crystal	case	theory	result
[Ce(C10H12N2O8)(H2O)2]⁻ in aqueous solution	distorted dodecahedral, doublet, ligand bound by 2 amine N and 4 carboxyl O; ligand, in any protonation state: ethylenediaminetetraacetate	ωB97M-V/SMD//B3LYP-D4 with no outer waters	smallest Ce–O_carboxyl WBI 0.41; maximum bond order (Wiberg) between Ce and a coordinated carboxyl O 0.44; WBI of the Ce–N bond to the ligand's amino group 0.26; Ce–OH2 Wiberg bond index 0.26
aqueous [Ce(C4H4O6)(H2O)6]⁺ ion	dodecahedral, doublet, ligand bound by 2 carboxyl O, protonated at alcohol O ×2; ligand, in any protonation state: L-tartrate	ωB97M-V/SMD//B3LYP-D4 with no outer waters	smallest Ce–O_carboxyl WBI 0.40; maximum bond order (Wiberg) between Ce and a coordinated carboxyl O 0.44; Ce–O_w Wiberg bond index (min) 0.29; largest Ce–O(water) Wiberg bond index 0.31